Simulation summary

perturbation theory (r²SCAN) run on ordered In0.5Al0.5Sb in #122 finished: electronic permittivity, as AMSET was given it = 12.2